rhombohedral Cr$_{3}$Te$_{4}$ (space group R$\bar{3}$) / r2SCAN / crystallographic density D$_{x}$ 6.857 g/cm³ / average nearest-neighbor distance 2.544 Å / lattice constant a 10.06 Å / c-axis lattice parameter 11.04 Å / avg. 1NN shell distance (Te site) 2.674 Å
hexagonal MnMg$_{6}$As$_{2}$ (space group P$\bar{6}$2m), -0.75% strain applied along the [0001] axis / PET-OMat-S (machine-learned potential) / volume per atom 20 Å³ per atom
YCo2NiGa4 (space group R-3m), -1.5% uniaxial strain along [0001] / HISS / D(E) averaged from about 0.2 eV below to about 0.2 eV above E$_{F}$ 0.339 states/eV per atom
AgBaCoH6 (space group F-43m) / r²SCAN-L / ΔE$_{f}$ -0.2 eV/atom
B2 indium(III) phosphide / PET-MAD-S 1.6 (machine-learned potential) / ΔE$_{f}$ 0.4 eV/atom; vs lab value: InP (F-43m): formation enthalpy -88.7 kJ/mol (298 K)
tetragonal AlCuNi$_{2}$ (space group P4/mmm) / r2SCAN / D(E) averaged from about 0.2 eV below to about 0.2 eV above E$_{F}$ 0.259 states/eV per atom / Fermi-surface average of v$_{F}$ 4.558 10⁵ m/s / Hill shear modulus 88.63 GPa / Young's modulus (Voigt–Reuss–Hill average) 229.9 GPa / C$_{11}$ 276.4 GPa / C$_{12}$ 120.7 GPa
SnAl2O4 (space group Cmcm) / evGW0@r²SCAN / calculated direct gap E$_{g}$,dir 3.333 eV
HfNi3Si4 (space group Pm), -1.5% biaxial strain in the (010) plane / r2SCAN / lattice constant a 4.888 Å / b-axis lattice constant 3.539 Å / c-axis lattice parameter 6.395 Å / crystallographic density D$_{x}$ 7.249 g/cm³ / average nearest-neighbor distance 2.330 Å / minimum distance from Ni to its nearest neighbors 2.257 Å
orthorhombic CuPd$_{6}$Nb (space group Amm2) / PBEsol / D(E) averaged from about 0.4 eV below to about 0.4 eV above E$_{F}$ 0.755 states/eV per atom / relative energy vs. P4/mmm ordering 6.592 meV/atom
C6H15Cl3CuN2O (space group Pna21), at 1 GPa / rVV10 / maximum local spin moment 0.559 Bohr magnetons
rhombohedral Zn$_{2}$Cu$_{2}$Pd (space group R$\bar{3}$m), in the PdAu$_{2}$Zn$_{2}$ lattice / HSE06 / D(E) averaged from about 0.2 eV below to about 0.2 eV above E$_{F}$ 0.205 states/eV per atom
cubic SnAu$_{2}$Mn (space group Fm$\bar{3}$m), +0.75% strain applied along the [111] axis / MACE-MPA-0 (machine-learned potential) / volume per atom 19 Å³ per atom